{"formula": "MgZr3N", "sg": "Pmmm", "case": "at 4 GPa", "xc": "PBEsol", "remark": "without LO-TO splitting", "top zone-centre optical mode [1/cm]": 603}
{"formula": "TaPd2", "sg": "Immm", "case": "-0.75% uniaxial strain along [001]", "xc": "r²SCAN", "remark": "without LO-TO splitting", "top zone-centre optical mode [1/cm]": 209}
{"formula": "orthorhombic LaGaO3", "sg": "Pnma", "case": "-1.5% biaxial strain in the (001) plane", "xc": "r²SCAN", "remark": "without LO-TO splitting", "top zone-centre optical mode [1/cm]": 734}
{"formula": "CsCl-type InRh", "sg": "Pm-3m", "case": "(001) biaxial strain, ε = -1%", "xc": "BEEF-vdW", "remark": "without LO-TO splitting", "top zone-centre optical mode [1/cm]": 165}
{"formula": "Zn3MgSe2Te2", "sg": "P3m1", "case": "(0001) biaxial strain, ε = -3.6%", "xc": "PBEsol", "remark": "without LO-TO splitting", "top zone-centre optical mode [1/cm]": 322}
{"formula": "HgPb3STe3", "sg": "R3m", "xc": "PBEsol", "remark": "without LO-TO splitting", "top zone-centre optical mode [1/cm]": 181}
{"formula": "CuAu7", "sg": "Fm-3m", "xc": "EAM (force field)", "remark": "without LO-TO splitting", "top zone-centre optical mode [1/cm]": 139}
{"formula": "Cd3MgTe4", "sg": "P3m1", "xc": "HSE06", "remark": "without LO-TO splitting", "top zone-centre optical mode [1/cm]": 258}